First-principles data

GeBi$_3$SbS$_7$ [P3m1], (0001)-plane biaxial strain: -3%
functional: rev-vdW-DF2
strain normal to the (0001) plane: 3.011 %

ordered Sn$_{0.5}$Ge$_{0.25}$Si$_{0.25}$ [P3m1], (0001)-plane biaxial strain: +1.5%
functional: DFT-PBE
strain normal to the (0001) plane: -0.597 %

HfSn3Se8 [P-3m1], -3.6% biaxial strain in the (0001) plane
functional: PBE+D3(BJ)
strain normal to the (0001) plane: 3.156 %

24R-SiC [R3m], (0001)-plane biaxial strain: +1.5%
functional: DFT-PBEsol
strain normal to the (0001) plane: -0.306 %

Cr$_7$W$_6$ [R-3m], (0001)-plane biaxial strain: +1.5%
functional: DFT-PBE
strain normal to the (0001) plane: -1.145 %

Sn$_3$CdS$_2$Se$_2$ [R-3m], (0001)-plane biaxial strain: +1%
functional: DFT (LDA)
strain normal to the (0001) plane: -1.166 %

Al$_7$As$_4$Sb$_3$ [R3m], (0001)-plane biaxial strain: -3%
functional: DFT-PBE
strain normal to the (0001) plane: 1.560 %

GaAlAs2 [P3m1], +0.75% biaxial strain in the (0001) plane
functional: DFT-PBEsol
strain normal to the (0001) plane: -0.337 %

2H-CuInO2 [P63/mmc], -2% biaxial strain in the (0001) plane
functional: DFT-PBEsol
strain normal to the (0001) plane: 1.290 %

LaPt3Ga2 [P6/mmm], +3% biaxial strain in the (0001) plane
functional: DFT-r2SCAN
strain normal to the (0001) plane: -2.101 %

xifengite (Fe$_5$Si$_3$), (0001)-plane biaxial strain: -2%
functional: DFT-PBE
strain normal to the (0001) plane: 1.154 %

MoTaS$_4$ [P-6m2], (0001)-plane biaxial strain: +1%
functional: PBE+D3(BJ)
strain normal to the (0001) plane: -0.254 %

Sn$_2$CuAu [R-3], (0001)-plane biaxial strain: +1%
functional: DFT (LDA)
strain normal to the (0001) plane: -0.774 %

InBP$_2$ [R3m], (0001)-plane biaxial strain: -1.2%
functional: DFT-PBEsol
strain normal to the (0001) plane: 0.667 %

ordered W$_{0.5}$Mo$_{0.5}$N [P-3m1], (0001)-plane biaxial strain: +3.6%
functional: DFT-PBEsol
strain normal to the (0001) plane: -2.179 %

Ir$_3$LaSi$_2$ [P6/mmm], (0001)-plane biaxial strain: -1%
functional: DFT-PBE
strain normal to the (0001) plane: 0.708 %

ordered Hg$_{0.5}$Zn$_{0.5}$S [R3m], (0001)-plane biaxial strain: +3%
functional: DFT-PBE
strain normal to the (0001) plane: -2.060 %

Co$_2$RhRu [P3m1], (0001)-plane biaxial strain: +0.75%
functional: DFT-PBEsol
strain normal to the (0001) plane: -0.511 %

ordered Zr$_{0.5}$Ti$_{0.5}$N [R-3m], (0001)-plane biaxial strain: +1.6%
functional: DFT-PBE
strain normal to the (0001) plane: -1.237 %

ZnS [P6$_3$mc], (0001)-plane biaxial strain: +1%
functional: DFT-PBEsol
strain normal to the (0001) plane: -0.649 %

Al$_4$GaInSb$_6$ [P3m1], (0001)-plane biaxial strain: +1.6%
functional: DFT-PBE
strain normal to the (0001) plane: -0.783 %

TaNbCo4 [R-3m], +1.5% biaxial strain in the (0001) plane
functional: DFT-PBEsol
strain normal to the (0001) plane: -0.998 %

BiTlSe$_2$ [R-3m], (0001)-plane biaxial strain: -1.2%
functional: DFT-PBEsol
strain normal to the (0001) plane: 1.351 %

Ge$_3$N$_4$ [P31c], (0001)-plane biaxial strain: -1%
functional: DFT-r2SCAN
strain normal to the (0001) plane: 0.656 %

SnZrTe$_4$ [P3m1], (0001)-plane biaxial strain: +0.8%
functional: PBE+D3(BJ)
strain normal to the (0001) plane: -0.643 %

La$_2$ZnP$_2$Te [P-6m2], (0001)-plane biaxial strain: +0.75%
functional: DFT-PBE
strain normal to the (0001) plane: -0.617 %

Pt3Pb2TeS [R3m], -0.75% biaxial strain in the (0001) plane
functional: DFT-PBE
strain normal to the (0001) plane: 0.757 %

MoRu3 [P63/mmc], +1.5% biaxial strain in the (0001) plane
functional: DFT-r2SCAN
strain normal to the (0001) plane: -0.943 %

Zn$_2$CaP$_2$ [P-3m1], (0001)-plane biaxial strain: +1%
functional: DFT-PBEsol
strain normal to the (0001) plane: -0.564 %

L11 PdPt, (0001)-plane biaxial strain: -2%
functional: DFT-PBEsol
strain normal to the (0001) plane: 2.201 %

HgCsAs$_3$O$_6$ [R3], (0001)-plane biaxial strain: +1%
functional: DFT-r2SCAN
strain normal to the (0001) plane: -0.345 %

FeNi [R-3m], (0001)-plane biaxial strain: +0.5%
functional: DFT-PBEsol
strain normal to the (0001) plane: -0.256 %